BaAgSF [P4/nmm, tetragonal] was studied in r2SCAN, where its square root of the per-axis mean-square displacement (MSD) of Ag at 0 K equals 0.052 Å, its square root of the per-axis mean-square displacement (MSD) of Ba at 0 K equals 0.038 Å, its square root of the per-axis mean-square displacement (MSD) of S at 0 K equals 0.056 Å and its square root of the per-axis mean-square displacement (MSD) of F at 0 K equals 0.065 Å.